With HSE, we obtain for Sb replacing Cd (Sb$_\text{Cd}$) (site 1 of 2) in Cd3 Mg1 Se2 Te2 in Cmm2, orthorhombic (1 out of 12) a calculated largest spacing between adjacent energy levels near the Fermi level of 0.931 eV, a calculated gap between the highest occupied and lowest unoccupied levels of 0.707 eV, a total spin magnetic moment of the cell of 1 Bohr magnetons and a maximum local spin moment of 0.342 Bohr magnetons.